DFT results

- BiTeI in P3m1, sheet, 3 layers: HSE06@PBE calculated band gap 1.35 eV [experiment: bulk BiTeI (P3m1): band gap 0.38 eV]